{"compound": "4H-SiC", "space_group": "No. 186", "system": "Pt_{Si} defect, 4H polytype, charge -1, spin 3/2, on the hexagonal site of Si, about C3v symmetry, nucleus: Pt with 4 C at 2.07 to 2.09 Å, part of the defect and with the most spin", "method": "HSE06", "remark": "transition-metal guests' couplings missed their lab check; much of the isotropic part may be the PAW potential's error; the orbital term is left out, and may be large", "isotropic ¹⁹⁵Pt hyperfine coupling constant A_iso [MHz]": -513}